Simulation summary

1. Br5ClCrCs2 (I4mm), (001) biaxial strain, ε = -1.2%: SOGGA average volume per atom 30.9 Å^3/atom
2. Ga2HfMgO6 (R3): DFT-r2SCAN average volume per atom 10.5 Å^3/atom